Calculated properties

substitutional Sb at a lattice site 2.2 Å below the stepped Rh(211) surface; RPBE on rescaled rev-vdW-DF2 geometries (remark: the same calculation in rev-vdW-DF2 missed its lab check on pure metals); E<sub>subst</sub> for Sb replacing Rh, with μ(Sb) = E(SbH<sub>3</sub>, gas) − (3/2)E(H<sub>2</sub>, gas) and μ(Rh) = E(solid Rh) per atom -1.58 eV; segregation energy relative to the equivalent site 4.5 Å below the surface (negative if this site is favored) -0.38 eV
loss of one H atom from adsorbed HCOOH to the Mo(110) surface, leaving COOH* and H*, at a fluorine precoverage of 10.7 atoms per nm², slab cell with a surface area of 1.12 nm²; harmonic transition-state theory on RPBE//rev-vdW-DF2 (remark: the layer has a lower arrangement that the search missed; the barrier may be too high, as the path starts above the reactants' lowest state; the layer rearranges into a higher form than its reference, and a lower one may exist; any barrier to entering the layer is left out); log10(s<sub>r</sub>) at 300 °C, with s<sub>r</sub> the reactive sticking coefficient without blocking by the layer -4.8
CH<sub>3</sub>CCHCCH on (010)-oriented ScSi with a mixed Sc/Si terminating layer (crystal axes chosen so that c < a < b); RPBE//rev-vdW-DF2 (remark: the same calculation in rev-vdW-DF2 missed its lab check); formation energy referenced to gas-phase CH<sub>4</sub> and H<sub>2</sub> 6.76 eV
low-density a-InGaZnO<sub>4</sub> (ρ = 5.24 g/cm³), O atom (bonded to 1 In and 2 Ga; 2.90 Å from the defect) at an O vacancy holding one H (charge +1; as H on metal; the missing O was bonded to 2 In and 1 Ga; nearest metals Ga at 1.8 Å, In at 2.3 Å, In at 2.4 Å, Ga at 3.3 Å and In at 3.4 Å); LAK on r2SCAN geometries (remark: such values missed their lab check; a learned potential made the glass); C_Q(¹⁷O) 4.04 MHz
amorphous In-Ga-Zn-O (In:Ga:Zn = 10:1:1), O atom (bonded to 2 In and 1 Ga; 3.86 Å from the defect) at interstitial H (charge -1; as H on metal; nearest metals In at 1.9 Å, In at 2.2 Å, In at 2.5 Å, In at 3.4 Å and In at 3.6 Å); DFT (r2SCAN) (remark: not checked against measurements; a learned potential made the glass; usually not the lowest form at this charge; includes a lasting rearrangement of the glass; without the cell's charged background, about 0.2 eV higher per unit of positive charge; with the core hole its sign may differ); initial-state contribution to the O 1s binding energy shift from the average over O atoms in the defect-free film 0.11 eV; defect-induced initial-state shift in the O 1s binding energy of the same atom -0.06 eV
bare TiN(100), reaction [C5H7O2]* + RuO4 → [C5H7O2]O2RuO2* at a full inhibitor layer of acetylacetone (enol) (bound by Hacac → C5H7O2* + ½ H2; 3.4 per nm²), 1.78 nm² cell; optB88-vdW//r2SCAN+rVV10 (remark: not checked against measurements; its electronic state is in doubt; the adsorbed precursor is ionized, so this holds only at about one per cell); barrier height measured from the adsorbed state 1.24 eV
Fe_2 cluster supported on a MoS<sub>2</sub> monolayer, most stable three-dimensional or standing geometry; r2SCAN+rVV10; shortest intracluster Fe–Fe distance 2.19 Å; nearest-neighbor distance to a surface S atom 2.21 Å; Bader charge transfer from the cluster to the support (positive when the cluster loses electrons) 0.61 e; net Hirshfeld spin moment of the cluster 6.1 μB; E<sub>adh</sub> (vs. isolated cluster at its as-adsorbed geometry, positive if bound) 2.14 eV
gaseous PMe2(SH); PBE0-D3(BJ); molecular dipole moment 1.24 D; E<sub>HOMO</sub> -6.80 eV; calculated ε<sub>LUMO</sub> − ε<sub>HOMO</sub> 6.47 eV; zero-point energy (ZPE) 223.5 kJ/mol; S°_298 336 J/(mol K); ω of the strongest IR band (harmonic) 969 cm^-1
gas-phase reaction AlH2Cl → AlH + HCl; ωB97M-V//PBE0-D3(BJ) (remark: not checked against measurements); one-step enthalpy of the transition state relative to the reactants at 298 K 299.9 kJ/mol; activation Gibbs energy ΔG‡ at 298 K and 1 bar for a single step 296 kJ/mol; activation Gibbs energy ΔG‡ at 500 K and 1 bar for a single step 294 kJ/mol; activation Gibbs energy ΔG‡ at 700 K and 1 bar for a single step 292 kJ/mol
reaction TaCp(CO)3* → Ta(CO)3* + (Cp)* on Al-terminated Al3Ta(110); optB88-vdW//rev-vdW-DF2 (remark: this method puts whole depositions too far uphill); reaction energy relative to isolated adsorbed species, without coadsorbate interactions 0.18 eV
amorphous Al2O3 on amorphous SiO2, mean line of the regular Al atoms inside the amorphous Al2O3 in a stack; PBEsol on HSE06 geometries (remark: one small model of the interface; the frozen core made Al's shifts 12% off in test molecules); σ of the initial-state Al 2p core-level shifts over atoms 0.43 eV
amorphous Ta<sub>2</sub>O<sub>5</sub> with 4.7 OH/nm², reaction [C5H7O2]* + MoCl5 → Cl* + [C5H7O2]MoCl4* at a full inhibitor layer of acetylacetone (enol) (bound by Hacac + OH* → C5H7O2* + H2O; 3.1 per nm²), less one molecule per cell,, surface cell area 1.27 nm², p = 10 Pa; transition-state theory on r2SCAN+rVV10 (remark: not checked against measurements; in the adsorbed product the ligand only bridges to the surface; one patch of a glass that a learned potential made; the product can fall back, so it assumes a further step that takes 1 s; the slab has a lower form; with estimated vibrations); log10 of the site-normalized net reaction rate in s⁻¹ at 250 °C, with competing channels neglected -5.9; log10 of the site-normalized net reaction rate in s⁻¹ at 400 °C, with competing channels neglected -7.1; log10 of the site-normalized net reaction rate in s⁻¹ at 550 °C, with competing channels neglected -8.2
fluorinated α-Al<sub>2</sub>O<sub>3</sub>(0001) with 10.2 F/nm², reaction Al(CO)2* + 3 F* → Al vacancy + AlF3(CO)2(g) at a top Al atom (originally bonded to 3 F and 3 O), 1.37 nm² cell of a rebuilt version of the surface; rev-vdW-DF2//r2SCAN+rVV10 (remark: not checked against measurements; a state may be metastable; the starting site has a lower form; the surface has many rebuilt forms, and lower ones may exist); energy change on desorption of the etch product 3.83 eV
the reaction CH3NCH* → CH3N* + CH* on Al-terminated Al3Ti(110); harmonic transition-state theory on RPBE//rev-vdW-DF2; decadic logarithm of the forward rate coefficient in s⁻¹ at 200 °C 7.0; decadic logarithm of the forward rate coefficient in s⁻¹ at 300 °C 8.1; decadic logarithm of the forward rate coefficient in s⁻¹ at 400 °C 8.9; common logarithm of the rate constant of the back reaction in s⁻¹ per site, at 300 °C and unit coverages -0.3
amorphous Ru<sub>60</sub>W<sub>15</sub>N<sub>25</sub> (a-Ru<sub>60</sub>W<sub>15</sub>N<sub>25</sub>), melted and then quenched; DFT-PBEsol (remark: a learned potential made the glass); typical nearest W–W distance 3.03 Å; typical interatomic distance from tungsten to the closest nitrogen 2.00 Å; typical interatomic distance from tungsten to the closest ruthenium 2.58 Å; typical nearest N–N distance 2.70 Å; typical interatomic distance from nitrogen to the closest ruthenium 1.98 Å; typical nearest Ru–Ru distance 2.55 Å
Si, nitrogen–gold complex (N<sub>Si</sub>–Au<sub>Si</sub>), charge -1, spin 1/2, about Cs symmetry, nucleus: Si with 4 Si at 2.35 to 2.37 Å, 3.78 Å from the atom with the most spin, mean of 2 alike; r2SCAN on HSE06 geometries; site spin magnetisation (Voronoi-cell integration) 0.042 electrons
W at the Ir Σ11 (113) symmetric tilt GB with [1-10] tilt axis (fcc), segregation site: most compressed Ir, boundary area per solute atom = 0.86 nm²; DFT (r2SCAN) (remark: this method missed its lab check); solute segregation energy, referenced to a substitutional site in bulk Ir (negative values favour segregation) 0.06 eV
an isolated pair of neutral La and Hg atoms, lowest electronic state found, relative to the separate atoms; scalar-relativistic r2SCAN (remark: not checked against measurements); pair interaction energy at an interatomic distance of 0.4 Å 9392.3 eV; pair interaction energy at an interatomic distance of 0.45 Å 6585.1 eV; pair interaction energy at an interatomic distance of 0.5 Å 4771.5 eV; pair interaction energy at an interatomic distance of 0.6 Å 2637.0 eV; pair interaction energy at an interatomic distance of 0.7 Å 1520.5 eV; pair interaction energy at an interatomic distance of 0.8 Å 922.8 eV
gaseous Nb(N(CH3)2)5; PBE0-D3(BJ); shortest Nb-N coordination bond length, central Nb to ligand N 1.983 Å; longest Nb–N distance, centre to ligand 2.04 Å; IAO charge on the central Nb 1.49 e; q<sub>Bader</sub> of the central Nb 2.52 e
4H-SiC, gold at an interstitial site (Au<sub>i</sub>), under the most favourable growth conditions for the dopant, Δμ_Au = 0 eV relative to the elemental phase; r2SCAN with HSE06 band edges (remark: a lower state may be missing; the guest may have taken a host atom's site; not checked against measurements); defect formation energy of the +2 charge state for E<sub>F</sub> at the valence band edge 7.59 eV
bare Cu(110), recoil ejection of Cu from the surface, kick along the outward normal to the Cu atom, which has 7 Cu-Cu bonds to the surface and is outermost, 0.72 nm² cell at 0 K; DFT (r2SCAN); mean length of its Cu-Cu bonds to the surface (before the kick) 2.48 Å; pre-recoil Bader charge Q<sub>B</sub> of the Cu that receives the kick -0.01 e; average net atomic charge (Bader) per Cu atom bonded to it before the recoil is applied -0.01 e
Si(SiH<sub>3</sub>)<sub>2</sub>(OH)-SiH<sub>3</sub> + HO<sub>2</sub>⁻ reaction in water (Si–Si bond oxidation, silicon cluster model), 1 further explicit water, etchant at 1 mol/L, multistep oxidation; LC-ωPBE-D3(BJ)/SMD//B3LYP-D4 (remark: this method missed its lab check; with so few waters the separated reactants lie too high, so the etchant seems too reactive); Gibbs energy of activation at 25 °C taken as the largest increase from the reactants or any preceding minimum 29.6 kJ/mol; per-bond log10 TST rate (rate in s⁻¹) for 1 M etchant at T = 25 °C 7.6
gas-phase ligand exchange Pt(CH3)3Cp + AlH3 → PtH(CH3)2Cp + AlH2(CH3); PBE0-D3(BJ)//ωB97X-D3(BJ) (remark: not checked against measurements); singlet TS enthalpy at 298 K with respect to the isolated reactants (step 2 of 2) -33.1 kJ/mol
vapor-phase GeCl(NH<sub>2</sub>) splitting into neutral GeCl and NH<sub>2</sub> fragments; ωB97M-V//ωB97X-D3(BJ) (remark: not checked against measurements); D_0 3.75 eV